Simulation summary

Formula, Case, Method, Remark, Thermochemical threshold at 0 K [eV]
the gas-phase dissociative ionization e⁻ + BH2(OEt) → BH(OEt)⁺ + H + 2 e⁻, -, PBE0-D3(BJ)//ωB97X-D3(BJ), not checked against measurements, 10.53
BH₂⁺ + NH₂ + 2e⁻ channel in electron ionization of gas-phase BH₂(NH₂), -, PBE0-D3(BJ)//ωB97X-D3(BJ), not checked against measurements, 14.38
"dissociative (e,2e) reaction of gas-phase IrH(PF₃)₃ leading to neutral Ir(PF₃)₃ and the H⁺ ion", -, ωB97M-V//ωB97X-D3(BJ), not checked against measurements, 16.98
the gas-phase dissociative ionization e⁻ + TaCl4(NC4H8) → TaCl4 + NC4H8⁺ (rearranged) + 2 e⁻, ligand: pyrrolidino, PBE0-D3(BJ)//ωB97X-D3(BJ), not checked against measurements, 8.55
gas-phase dissociative ionization e⁻ + HfCp2Cl2 → HfCp2Cl⁺ + Cl + 2 e⁻, -, ωB97M-V//ωB97X-D3(BJ), not checked against measurements, 10.55
"dissociative (e,2e) reaction of gas-phase GeF₃Br leading to neutral GeF₃ and the Br⁺ ion", -, B2GP-PLYP-D3(BJ)//ωB97X-D3(BJ), not checked against measurements, 15.07
gas-phase ion-pair formation e⁻ + GaCl(OEt) → Ga(OEt)⁺ + Cl⁻ + e⁻, -, PBE0-D3(BJ)//ωB97X-D3(BJ), not checked against measurements, 7.43
gas-phase dissociative ionization e⁻ + Se(NMe2)2 → Se(NMe2) + NMe2⁺ + 2 e⁻, -, B2GP-PLYP-D3(BJ)//ωB97X-D3(BJ), "not checked against measurements; a ground state's spin is unsure; the ion is taken intact, though it has a lower isomer", 10.58
gas-phase dissociative electron attachment e⁻ + GeMe2(OMe) → GeMe2⁻ + OCH3, -, PBE0-D3(BJ)//ωB97X-D3(BJ), not checked against measurements, 2.03
the gas-phase dissociative ionization e⁻ + SnH2(SiH3) → SnH2 + SiH3⁺ + 2 e⁻, -, CCSD(T)//ωB97X-D3(BJ), not checked against measurements, 9.80
gas-phase dissociative ionization e⁻ + Hf(NMe2)3(OEt) → Hf(NMe2)3⁺ + OEt + 2 e⁻, -, ωB97M-V//ωB97X-D3(BJ), not checked against measurements; a structure keeps a stray imaginary mode, 10.52
gas-phase dissociative electron attachment e⁻ + MoCl4(OMe) → MoCl3(OMe) + Cl⁻, -, B2GP-PLYP-D3(BJ)//ωB97X-D3(BJ), not checked against measurements, -0.98
TaI₃⁻ + I dissociation channel of electron attachment to an isolated TaI₄ molecule, -, B2GP-PLYP-D3(BJ)//ωB97X-D3(BJ), not checked against measurements, 1.60
the gas-phase ion-pair formation e⁻ + TeEtF → TeF⁻ + C2H5⁺ + e⁻, -, CCSD(T)//ωB97X-D3(BJ), not checked against measurements, 8.20
the gas-phase dissociative electron attachment e⁻ + HfF3(NMe2) → HfF2(NMe2) + F⁻, -, ωB97M-V//ωB97X-D3(BJ), not checked against measurements, 3.57
gas-phase ion-pair formation e⁻ + Si(iPr)F3 → SiF3⁻ + iPr⁺ + e⁻, -, B2GP-PLYP-D3(BJ)//ωB97X-D3(BJ), not checked against measurements, 8.96
Cl⁻ + MoOCl⁺ ion-pair channel of gas-phase MoOCl₂ under electron impact, -, CCSD(T)//ωB97X-D3(BJ), not checked against measurements; some of this molecule's thresholds have a large triples correction, 9.17
dissociation of an isolated Zn(GeH₃)Cl molecule into Zn(GeH₃) and Cl⁻ upon capture of a free electron, -, ωB97M-V//ωB97X-D3(BJ), not checked against measurements, 0.96
F⁺ + Co + 2e⁻ channel in the electron ionization of gas-phase CoF, -, r²SCAN-D4//ωB97X-D3(BJ), not checked against measurements; a ground state's spin is unsure, 22.22
gas-phase dissociative electron attachment e⁻ + ZrF2(NMe2)2 → ZrF(NMe2)2 + F⁻, -, B2GP-PLYP-D3(BJ)//ωB97X-D3(BJ), not checked against measurements, 3.36
the gas-phase dissociative electron attachment e⁻ + OsCl4 → OsCl3 + Cl⁻, -, B2GP-PLYP-D3(BJ)//ωB97X-D3(BJ), not checked against measurements; a ground state's spin is unsure, -0.72
gas-phase dissociative ionization e⁻ + Si(NMe2)2(OMe) → Si(NMe2)(OMe)⁺ + NMe2 + 2 e⁻, -, B2GP-PLYP-D3(BJ)//ωB97X-D3(BJ), not checked against measurements, 9.82
gas-phase dissociative electron attachment e⁻ + GaMe2(hfac) → GaMe2⁻ + hfac, hfac: hexafluoroacetylacetonato, r²SCAN-D4//ωB97X-D3(BJ), not checked against measurements, 3.96
"dissociative (e,2e) reaction of gas-phase BCl₂Br leading to neutral BCl₂ and the Br⁺ ion", -, ωB97M-V//ωB97X-D3(BJ), not checked against measurements, 15.99
the gas-phase dissociative electron attachment e⁻ + GeS2 → GeS + S⁻, -, B2GP-PLYP-D3(BJ)//ωB97X-D3(BJ), not checked against measurements, 0.67
"dissociative electron ionisation of isolated AlH(SH) (products: AlH, SH⁺, 2 e⁻)", -, B2GP-PLYP-D3(BJ)//ωB97X-D3(BJ), not checked against measurements, 12.93
gas-phase dissociative ionization e⁻ + Sn(NMe2)3 → Sn(NMe2)2 + NMe2⁺ + 2 e⁻, -, r²SCAN-D4//ωB97X-D3(BJ), "not checked against measurements; a ground state's spin is unsure; the ion is taken intact, though it has a lower isomer", 9.43
the gas-phase dissociative ionization e⁻ + PdCl2(PMe3) → PdCl2 + PMe3⁺ + 2 e⁻, -, PBE0-D3(BJ)//ωB97X-D3(BJ), not checked against measurements, 10.65
gas-phase dissociative ionization e⁻ + InMe(nPr) → In(nPr)⁺ + CH3 + 2 e⁻, -, PBE0-D3(BJ)//ωB97X-D3(BJ), not checked against measurements, 7.93
SiHFBr⁻ + H dissociation channel of electron attachment to an isolated SiH₂FBr molecule, -, r²SCAN-D4//ωB97X-D3(BJ), not checked against measurements, 1.73
gas-phase dissociative electron attachment e⁻ + ZnMeEt → ZnEt⁻ + CH3, -, CCSD(T)//ωB97X-D3(BJ), not checked against measurements, 2.34
gas-phase ion-pair formation e⁻ + GaBr3(OMe2) → GaBr3⁻ + Me2O⁺ + e⁻, -, ωB97M-V//ωB97X-D3(BJ), not checked against measurements, 8.68